SevenNet-0 (machine-learned potential) run on In2GaAlS6 (R3), neutral In vacancy (site 2 of 2), 30-atom cell, from the pure elements finished: formation energy = 3.20 eV